{"formula": "Mg2CdZn3O6", "sg": "P3m1", "case": "+1% biaxial strain in the (0001) plane", "xc": "MACE-MPA-0 (machine-learned potential)", "energy relative to the unstrained cell [meV/atom]": 1.301, "mean in-plane stress, positive in tension [GPa]": 1.577}
{"formula": "CsBSe3", "sg": "P2_1/c", "case": "-2% uniaxial strain along [010]", "xc": "GGA-PBEsol", "energy relative to the unstrained cell [meV/atom]": 0.722, "uniaxial stress, positive in tension [GPa]": -0.405}